With optB88-vdW on rev-vdW-DF2 geometries, we obtain for an ordered monolayer of the carboxylic acid C7H6O2 (R-COOH → RCOO* + ½ H2, R = phenyl) on pristine Rh(111) (areal density 3.22 nm⁻², 1-molecule supercell) (remark: not checked against measurements; noisy by about 0.05 eV) a work function Φ of the uncoated substrate of 5.47 eV.
With DFT (r2SCAN), we obtain for the (In(Ga)–F(N)) defect complex in gallium nitride (energetically preferred configuration in each charge state) (remark: not checked against measurements) a minimum eigenvalue of the elastic dipole tensor P(q = +2), electron chemical potential at the VBM (positive for a defect that expands the host) of 12.1 eV, a median eigenvalue of P_ij for q = +2 and E_F = E_v (positive = lattice expansion) of 17.7 eV and a largest principal value of the elastic dipole tensor in charge state +2 with the Fermi level at the VBM (positive for lattice expansion) of 19.8 eV.
With DFT (r2SCAN), we obtain for an O atom (bonded to 3 Ga at 1.86 to 1.91 Å) in amorphous Ga-Zn oxide (Ga:Zn = 2:1) (defect-free, quenched sample 3) (remark: such values missed their lab check; a learned potential made the glass) a ¹⁷O quadrupolar coupling constant C_Q of 5.23 MHz and an EFG tensor asymmetry of 0.39.
With DD-PBE0 on HSE06 geometries, we obtain for the (W(Hf)–La(Zr)) defect complex in ordered Hf₀.₅Zr₀.₅O₂ (space group Pc) (polar orthorhombic phase, Hf and Zr in alternate (001) planes, charge -1, spin 1, about C1 symmetry, nucleus: Zr with 7 O at 2.04 to 2.25 Å, 3.43 Å from the atom with the most spin) (remark: not checked against measurements; the sign means little, as η is near 1) a ⁹¹Zr quadrupole coupling constant C_Q of 14.9 MHz.
With DFT (r2SCAN), we obtain for a Zn atom (bonded to 4 O at 1.97 to 2.00 Å) in amorphous In-Zn oxide (In:Zn = 1:5) (defect-free, quenched sample 6) (remark: such values missed their lab check; a learned potential made the glass) a C_Q (e²qQ/h) of ⁶⁷Zn of 8.3 MHz and an EFG tensor asymmetry of 0.52.
With LAK with a full core hole on r2SCAN geometries, we obtain for an O atom (neighbours Zn at 2.00 Å (which has 4 O), In at 2.13 Å (5 O), In at 2.19 Å (6 O), In at 2.20 Å (5 O)) in amorphous In-Zn oxide (In:Zn = 1:2) (defect-free, quenched sample 4, 1 eV broadening, energy scale calibrated to ZnO's measured peak) (remark: such values missed their lab check; a learned potential made the glass) a rising-edge energy at 0.25 Mb in the O K-edge absorption spectrum of 531.68 eV, a center of gravity of the O K-edge absorption from 528 to 548 eV of 538.53 eV, a photon energy of the 1st of 3 absorption maxima at the oxygen K edge of 533.3 eV, an energy of the 2nd of 3 maxima in the oxygen K-edge X-ray absorption spectrum of 537.1 eV and a position of the 3rd of 3 oxygen K-edge X-ray absorption peaks of 539.6 eV.
With r2SCAN+rVV10, we obtain for a single Al atom adsorbed on the W(110) surface at a biaxial tensile strain of 3% a nearest-neighbor W distance at the lowest-energy site of 2.55 Å, an adatom height at the lowest-energy site, relative to the outermost atom of the clean surface of 1.86 Å, a net atomic charge from Bader analysis at the most stable site of 0.76 e and an absolute Hirshfeld spin moment of the adatom at its most stable site of 0.00 μB.
Calculations on As_i at the undissociated 60° dislocation core in cubic silicon (space group Fd3̄m) (Burgers vector 1/2⟨110⟩, line along ⟨110⟩, glide plane (111), core structure: glide set, with a 5/7 ring and its core atoms paired along the line, one defect per 15.4 Å of line) with HSE06 on r2SCAN geometries (remark: the same calculation in r2SCAN missed its lab check) yield a binding energy to the dislocation (positive = attractive) at a Fermi level 0.23 eV above the VBM of 2.72 eV and a binding energy to the dislocation (positive = attractive) at a Fermi level 0.73 eV above the VBM of 2.83 eV.
With r2SCAN on HSE06 geometries, we obtain for the (Mg(Al)–C(Al)) defect complex in alpha-alumina (space group R3̄c) (charge +3, spin 3/2, about C1 symmetry, nucleus: C with 3 O at 1.28 to 1.31 Å, part of the defect, 2.8 Å from the atom with the most spin) (remark: the ground state is unsure; in a test radical the isotropic part was over 25% off the all-electron value) an isotropic ¹³C hyperfine coupling constant of 0.18 MHz and a dipolar ¹³C hyperfine coupling constant T (A∥ = a_iso + 2T) of 0.56 MHz.
With r2SCAN-D4//ωB97X-D3(BJ), we obtain for the gas-phase dissociative electron attachment e⁻ + Te(NH2)(OtBu) → Te(NH2) + OtBu⁻ (remark: not checked against measurements) a thermochemical threshold at 0 K of 0.50 eV.
With harmonic transition-state theory on RPBE//rev-vdW-DF2, we obtain for SiF₃N(CH₃)₂(ads) → N(CH₃)₂(ads) + SiF₃(ads) on NiSi(010) (Ni–Si termination, axis order b < a < c) (remark: the reactant is unbound in this method, so this means little) a log10 k_fwd (s⁻¹) at 200 °C of 8.6, a log10 k_fwd (s⁻¹) at 300 °C of 9.2 and a log10 k_fwd (s⁻¹) at 400 °C of 9.6.
Calculations on Li-P codoped zincblende AlN with 4.17% and 4.17% of the cations replaced, respectively (fully relaxed, single Al₄₄Li₂P₂N₄₈ SQS) with r2SCAN+rVV10 yield an effective coordination number (ECN) of Al of 3.9, an average bond length of Al of 1.884 Å, an effective coordination number (ECN) of P of 3.9, an average bond length of P of 1.682 Å, an effective coordination number (ECN) of Li of 3.8 and an average bond length of Li of 1.998 Å.
Calculations on the reaction Ir(cod)(Cp)* + O* → Ir(Cp)* + cyclo[CH(O)CH2CH2CHCHCH2CH2CH]* on Ir(211) (cod: 1,5-cyclooctadiene) with harmonic transition-state theory on r2SCAN+rVV10//rev-vdW-DF2 (remark: the same calculation in rev-vdW-DF2 missed its lab check on barriers; the saddle is only one stage's, and another may be higher; the barrier may be far too high, as the path may not begin at the reactant's lowest pose; DFT didn't follow the whole path) yield a log10 of the reverse rate coefficient in s⁻¹ per surface site at 300 °C, for unit coverages of the reacting species of -25.4.
Calculations on CH₂CH* dissociating to CH₂* + CH* on Al/Cu-terminated θ-CuAl₂ (101) with r2SCAN+rVV10//rev-vdW-DF2 (remark: the same calculation in rev-vdW-DF2 missed its lab check; the barrier may be too low, as DFT didn't follow the whole path) yield an E_a from the adsorbed reactant of 1.37 eV.
Calculations on the (Nb(Zr)–C(O)) defect complex in m-zirconia (energetically preferred configuration in each charge state) with DFT (r2SCAN) (remark: not checked against measurements) yield a relaxation volume at charge -2, Fermi level at the top of the valence band of 7.1 Å3 and a defect relaxation volume in charge state -2 at E_F = E_CBM of 6.9 Å3.
With r2SCAN + harmonic transition-state theory, we obtain for a single O atom inserted into amorphous Ti₄₇N₃₃O₂₀ (averaged over cells, tunneling neglected) (remark: not checked against measurements; the glass itself settled at a site, which makes this unsure; a cell of the glass isn't fully settled; the settled glass's own saddles weren't calculated, which makes the barrier unsure; a most stable site has a host atom moved to another place, and a lower one may have been missed; one hop may have a higher saddle; an unconverged hop may be higher; mostly host atoms move at a saddle, so the prefactor is poor; exchange with the host's own atoms wasn't searched, and may be easier; for H in metallic glasses such barriers are mostly above the measured ones; a learned potential made the glass; may be off by several orders of magnitude) a log₁₀(D/m² s⁻¹) at 25 °C of -53.4, a log₁₀(D/m² s⁻¹) at 100 °C of -44.0 and a log₁₀(D/m² s⁻¹) at 400 °C of -27.3.
Calculations on bismuth diffusing by the vacancy mechanism in tetragonal Ru₂Al₃ (space group I4/mmm) (initial configuration Bi on Ru site plus V(Ru), ground-state pair has Bi shifted to the Al site) with DFT (r2SCAN) (remark: not checked against measurements; the host rearranges differently round the pair and the lone vacancy) yield a solute–vacancy binding energy (positive = attractive) of 0.74 eV.
With DFT (r2SCAN), we obtain for nitrogen on the oxygen site with added hydrogen near the interface of a-Al₂O₃ on a-InGa₃Zn₂O₈ (in the amorphous InGa₃Zn₂O₈, 0.2 Å away from interface 1) (remark: one site in one model; the glass itself may hold the carrier; the passivant doesn't stay bonded at the defect; includes a wider rearrangement of the stack; an unsure charge correction; the same calculation in HSE06 missed its lab check) a (+4/0) charge transition level above the a-InGa₃Zn₂O₈ VBM of 0.87 eV.
Calculations on a Ga atom (bonded to 4 O; 2.93 Å from the defect) at interstitial H (charge -1; as H on metal; nearest metals In at 1.8 Å, Zn at 2.5 Å, Ga at 2.9 Å, In at 3.1 Å and Ga at 3.1 Å) in amorphous InGaZnO₄ cooled from the melt at 3 K/ps with DFT (r2SCAN) (remark: such values missed their lab check; a learned potential made the glass; usually not the lowest form at this charge; includes a lasting rearrangement of the glass) yield a ⁷¹Ga C_Q of 11.6 MHz and an EFG tensor asymmetry of 0.38.
With RPBE, we obtain for a single Re adatom at a B step (with a triangular microfacet) of Re(0001) a ΔE(terrace → step foot) of -0.630 eV.
With DFT (r2SCAN), we obtain for Mn-doped SnO₂ (P42/mnm, 4.17% of Sn sites substituted, 1.1×10²¹ cm⁻³) (neutral dopants in a periodic supercell, undoped r2SCAN lattice parameters, without SOC) (remark: not checked against measurements) a mean energy of the majority-spin Mn d level in the conduction band relative to the VBM of 2.21 eV, a bottom of the Mn d level in the majority-spin channel of the conduction band, relative to the valence band maximum of 2.14 eV, a top of the manganese d level, majority spin, in the conduction band, above the valence band edge of 2.26 eV, an occupation of the majority-spin Mn d level in the conduction band of 0.0 % and a localisation on the Mn atom of the majority-spin Mn d band in the conduction band of 57 %.
Calculations on complex formation in water (SO₄²⁻ + [Mo(H₂O)₆]³⁺ ⇌ [Mo(SO₄)(H₂O)₅]⁺ + H₂O) (ligand, in any protonation state: sulfate) with r2SCAN-D4/SMD//B3LYP-D4 with 12 explicit outer waters (remark: the same calculation in ωB97M-V/SMD missed its lab check; the method's mean absolute error on like measurements is 2.9 log units) yield a log10 of the association constant at 25 °C of 10.5.
Calculations on the reaction O-H* + Ti(NMe2)4 → O-Ti(NMe2)3* + HNMe2 (first ligand exchange) on hydroxylated β-Ga₂O₃(010) with 5.8 terminal and 5.8 bridging OH/nm² (1.37 nm² supercell) with rev-vdW-DF2//r2SCAN+rVV10 (remark: not checked against measurements) yield a precursor-state adsorption energy before reaction (negative = bound) of -0.93 eV, an energy of reaction between isolated reactants and isolated products of -1.18 eV, an energy change from the separated reactants to the separated products, at the energetically preferred site found of -1.15 eV, a reaction energy ΔE, separated reactants → adsorbed products (before desorption) of -1.57 eV and a desorption energy of the gaseous product of 0.39 eV.
With LAK on r2SCAN geometries, we obtain for an O atom (bonded to 2 In and 1 Ga; 2.51 Å from the defect) at an O vacancy (charge +2; the missing O was bonded to 2 In and 1 Zn; nearest metals Zn at 1.9 Å, In at 1.9 Å, In at 2.3 Å, In at 3.1 Å and In at 3.2 Å) in amorphous In-Ga-Zn-O (In:Ga:Zn = 4:1:1) (remark: such values missed their lab check; a learned potential made the glass) a ¹⁷O quadrupolar coupling constant C_Q of 4.82 MHz.
Calculations on an O atom (bonded to 3 Ga; 3.16 Å from the defect) at an O vacancy with one H 3.2 Å away (charge -1; as H on metal; the missing O was bonded to 3 Ga; the metals nearest to the vacant site are Ga at 1.6 Å, In at 1.8 Å, Ga at 2.1 Å, Ga at 3.1 Å and Ga at 3.4 Å) in amorphous In-Ga oxide (In:Ga = 1:5) with HSE06 on r2SCAN geometries (remark: such values missed their lab check; a learned potential made the glass; metals trap two of the electrons, and in HSE06 such forms are almost never as stable as charge +1) yield a ¹⁷O quadrupolar coupling constant C_Q of 5.54 MHz.
Calculations on cleavage of Si₂H₆* into SiH₃SiH₂* + H* on a tetragonal MoSi₂(112) slab terminated by Si and pre-covered by 1.8 C₆H₆ per nm² (supercell area of 1.65 nm²) with harmonic transition-state theory on optB88-vdW//rev-vdW-DF2 (remark: the same calculation in rev-vdW-DF2 missed its lab check on clean surfaces' barriers; DFT didn't follow the whole path) yield a log10 k_fwd (s⁻¹) at 200 °C of 7.4, a log10 k_fwd (s⁻¹) at 300 °C of 8.1, a log10 k_fwd (s⁻¹) at 400 °C of 8.6 and a log10 γ (reaction probability per gas-phase collision with the surface, no blocking by the layer, 300 °C) of -1.9.
Calculations on Ta_Ti at the coincidence-site interface between C54 TiSi₂(001) and 3C-SiC(111) terminated by Si (substituting for Ti 1.0 Å from the interface plane, 1 solute per 0.59 nm², 3:7 surface-cell match, 10.7° rotation, SiC strained 1.6% and 1%, a < b < c setting) with DFT (r2SCAN) (remark: not checked against measurements; an idealized interface, with no sites tried inside the SiC) yield an E_seg vs. substitutional solute in bulk TiSi₂ (E_seg < 0: segregation favored) of 0.59 eV.
With optB88-vdW//rev-vdW-DF2, we obtain for SiH₃SiH₂ adsorbate on delta-Ni₂Si(100) indexed with b < a < c, Ni termination, precovered with CH₂CHCH₂ at 2.9 nm⁻² (supercell area of 1.05 nm²) (remark: the same calculation in rev-vdW-DF2 missed its lab check on clean surfaces; the layer rearranges into a higher form than its reference, and a lower one may exist; an adsorbate has partly split) a formation energy ΔE_f with respect to gaseous SiH₄ and H₂ of -1.39 eV.
Calculations on a Ga atom (bonded to 4 O; 3.67 Å from the defect) at an O vacancy (charge 0; the missing O was bonded to 3 Ga; nearest metals Ga at 1.6 Å, Ga at 1.7 Å, Ga at 2.3 Å, Ga at 3.2 Å and Ga at 3.3 Å) in non-crystalline Ga-Zn oxide of metal composition Ga:Zn = 5:1 with DFT (r2SCAN) (remark: such values missed their lab check; a learned potential made the glass; includes a lasting rearrangement of the glass) yield a ⁷¹Ga C_Q of -26.7 MHz and an EFG tensor asymmetry of 0.36.
With r2SCAN with HSE06 band edges, we obtain for the point defect Pᵢ in cubic ordered Ga₀.₈₇₅Al₀.₁₂₅As (space group F4̄3m) (ordered alloy, chemical potentials referenced to the elemental phases) (remark: a lower state may be missing; not checked against measurements) a defect formation enthalpy with the Fermi energy at midgap of 3.40 eV and a stable charge state q at midgap E_F of 0.00 e.
Calculations on the band of the Si-H stretch of SiH bonded to two Ge and Si (one mode per cell) at the reacting site after the step Si2H6(g) → Si2H5* + H* (at the two atoms of one dimer (bare Si and bare Si)) on clean Si₀.₅Ge₀.₅(001)(2×1) (2.5 nm² surface cell) with r2SCAN+rVV10 (remark: not checked against measurements; the product may have lower forms) yield an IR intensity per cell with the field normal to the surface of 8.9 km/mol.
With optB86b-vdW on r2SCAN geometries, we obtain for Ga on Nb's site in NbSi2 (space group P6222) (remark: not checked against measurements) a defect formation energy of dissolved Ga, chemical potentials fixed by bulk Ga and bulk Nb of 4.08 eV.